Computed values

Q: What does LDA give for Ca4MgTe4S (space group Immm) (remark: doubtful: the cell and its end members may not have kept one structure)?
A: The energy of mixing from Ca4MgS5 and Ca4MgTe5 in the Immm structure is 35.33 meV/atom.

Q: What does GGA-PBEsol give for Ca4MgTe2S3 (space group Imm2) (remark: doubtful: the cell and its end members may not have kept one structure)?
A: The energy of mixing from Ca4MgS5 and Ca4MgTe5 in the Immm structure is 74.06 meV/atom.